Calculated properties

We ran r²SCAN on monoclinic Cu16Fe8GeSi7Se32 (space group C2) and found that its ΔHf is -0.37 eV/atom.

When orthorhombic Y3AlSe6 (space group Cmc21) is calculated with r2SCAN+rVV10, the ΔHf is -1.89 eV/atom.

We ran r²SCAN on orthorhombic Y2Zn5Al3 (space group Ibam) and found that its ΔHf is -0.41 eV/atom.

When Cd2Zn2Te3Se (space group C2) is calculated with r²SCAN, the ΔHf is -0.62 eV/atom.

When Ga16RhSn7O32 (space group Cm) is calculated with r²SCAN, the ΔHf is -1.76 eV/atom.

We ran r²SCAN on triclinic Ca12OsV7O32 (space group P1) and found that its ΔHf is -2.96 eV/atom.

When orthorhombic Ag2GeSeS2 (space group Cmc21) is calculated with r2SCAN+rVV10, the ΔHf is -0.26 eV/atom.

We ran r2SCAN+rVV10 on monoclinic Sc8Te3 (space group C2/m) and found that its ΔHf is -0.78 eV/atom.